Task: estimate the PW91 result for trigonal iron(II) bromide (FeBr2) (space group P-3m1) (fixed FeCl2 cell).
Answer: net magnetic moment 1.3 μB/atom

Q: What does GGA-PBEsol give for cubic Ca2NiWO6 (space group Fm-3m)?
A: The net magnetic moment is 0.2 μB/atom.

Task: estimate the r²SCAN result for orthorhombic LiNiSbO4 (space group Imma).
Answer: net magnetic moment 0.0 μB/atom

Q: What does GGA-PBE give for rhombohedral Co2AgCu2 (space group R-3m)?
A: The net magnetic moment is 0.7 μB/atom.

Task: estimate the PBE+D3(BJ) result for hexagonal FeTaP2Cl2 (space group P-6m2).
Answer: net magnetic moment 0.1 μB/atom

Q: What does r²SCAN give for Mn3FePd3Ni (space group Imm2) (+1.5% uniaxial strain along [100]) (remark: not the ground state)?
A: The net magnetic moment is 2.1 μB/atom.

Q: What does LAK give for cubic perovskite RbMnF3 (space group Pm-3m)?
A: The net magnetic moment is 0.0 μB/atom.

Q: What does PBE+U give for CaB2CrO6 (space group R-3)?
A: The net magnetic moment is 0.2 μB/atom.

Task: estimate the r²SCAN result for orthorhombic Bi2Co2Ga2O9 (space group Pbam).
Answer: net magnetic moment 0.0 μB/atom

Task: estimate the GGA-PBE result for spinel chromium(II,III) oxide (space group Fd-3m) (pressurized to 8 GPa).
Answer: net magnetic moment 0.3 μB/atom

Task: estimate the GGA-PBEsol result for a two-dimensional structure of Cr3Se4 (+1% uniaxial strain along the shortest lattice vector).
Answer: net magnetic moment 1.4 μB/atom

Task: estimate the PW91 result for Co (space group Fm-3m).
Answer: net magnetic moment 1.7 μB/atom
Experimentally, Co (Fm-3m) has a saturation moment per atom of 1.7 μB (fcc, approximate value).